Calculated properties

DD-PBE0 on HSE06 geometries run on c-In2O3, (Al_{In} + Al_{In}) complex, charge +1, spin 1/2, on the In site with 6 O at a mean 2.18 Å and the In site with 6 O at a mean 2.19 Å, about C1 symmetry, nucleus: In with 6 O at 2.11 to 2.32 Å, 2.32 Å from the atom with the most spin finished: quadrupole coupling eQVzz/h of ¹¹⁵In = -157 MHz, net spin on the atom (in its Voronoi cell) = -0.009 electrons